Simulation summary

* AlHfZr6 [P4/mmm, no. 123]: r2SCAN states at the Fermi level 1.18 per eV per atom
* Ca2Ge3Pt4Zr [P-4m2, no. 115]: r2SCAN permittivity at 633 nm (ε1) 4.1, permittivity at 633 nm (ε2) 16
* BaYPd2In4 [Amm2]: r2SCAN resistivity times mean free path along worst axis 27.5 ×10⁻¹⁶ Ω m²
* AuCa3Zn2 [P4/mmm, no. 123]: r2SCAN mean Bader charge (Ca) 1.32 e, mean Bader charge (Au) -1.52 e, mean Bader charge (Zn) -1.22 e
* La2NI3 [C2/m]: r2SCAN+rVV10 nearest neighbours (La–N) 2.36 Å, nearest neighbours (La–I) 3.25 Å
* NiAu2GaO6 [C2/c]: r2SCAN+U volume 11.3 Å³/atom
* AgRuSc2 [Fm-3m, no. 225]: r2SCAN mean Bader charge (Sc) 1.52 e, mean Bader charge (Ru) -1.86 e, mean Bader charge (Ag) -1.17 e
* F11HfIn2 [Ibam, no. 72]: HSE06 theoretical band gap 3.00 eV
* AsBaBiCa2 [P4mm, no. 99]: HSE06 theoretical least direct gap 1.90 eV, theoretical band gap with spin-orbit coupling 1.40 eV, theoretical least direct gap with spin-orbit coupling 1.46 eV
* ZnAl2Br8 [C2/m]: r2SCAN+rVV10 electron effective mass 0.85 m_e
* CsN2H5S2O6 [P212121]: r2SCAN+rVV10 electron effective mass 0.54 m_e
* Bi2CuO6Sb [P21/c, no. 14]: r2SCAN shifted to the HSE06 gap with spin–orbit coupling refractive index at 589 nm (along b) 2.51, refractive index at 589 nm (at 47° from c) 2.53, refractive index at 589 nm (at 11° from a) 2.70
* Ca6Mn8O21Sr2 [P1, no. 1]: r2SCAN+U mean Bader charge (Sr) 1.58 e, mean Bader charge (Ca) 1.60 e, mean Bader charge (Mn) 1.79 e, mean Bader charge (O) -1.29 e
* C2NiO6Rb2 [R-3m, no. 166]: r2SCAN+U distance to the next valence band of its spin 0.17 eV
* CoGa5Yb [P4/mmm, no. 123]: r2SCAN states at the Fermi level 0.39 per eV per atom
* BSb3Ti5 [P63/mcm, no. 193]: r2SCAN permittivity at 633 nm (ε1) 4.1, permittivity at 633 nm (ε2) 21